DFT results

- TeSe2 (R-3m): r²SCAN+rVV10 electron density of states mass 0.099 m_e, effective density of conduction states at 300 K 7.8e+17 per cm³, distance to the next conduction band 0.92 eV, hole mass 0.60 m_e, hole density of states mass 2.4 m_e, effective density of valence states at 300 K 9.4e+19 per cm³
- FeCo2Al3 (P4/mmm): DFT (r2SCAN) states at the Fermi level per eV per atom of its element (Fe 3d) 0.46, states at the Fermi level per eV per atom of its element (Co 3d) 0.23, states at the Fermi level per eV per atom of its element (Al 3p) 0.086
- ScNi5In7 (Imm2): DFT (r2SCAN) resistivity times mean free path along worst axis 26.8 ×10⁻¹⁶ Ω m²
- Cs6SBr4 (R-3c): r²SCAN+rVV10 mean Bader basin volume (Cs) 40.1 Å³, mean Bader basin volume (S) 36.8 Å³, mean Bader basin volume (Br) 47.8 Å³
- CoNi3 (Cmmm): DFT (r2SCAN) shear modulus 100 GPa, Young's modulus 261 GPa, Poisson ratio 0.30, density 9.22 g/cm³, hydrostatic bulk modulus 219 GPa, universal anisotropy index 1.2
- Au14SnSb (Amm2): DFT (r2SCAN) states at the Fermi level 0.31 per eV per atom
- CaYCuSe3 (P21/m): DFT (r2SCAN) mean Bader charge (Ca) 1.52 e, mean Bader charge (Y) 1.95 e, mean Bader charge (Cu) 0.27 e, mean Bader charge (Se) -1.25 e
- TmWO4Cl (P-1): DFT (r2SCAN) shear modulus 28.0 GPa, Young's modulus 74.5 GPa, Poisson ratio 0.33, density 6.36 g/cm³, hydrostatic bulk modulus 70.0 GPa, universal anisotropy index 2.0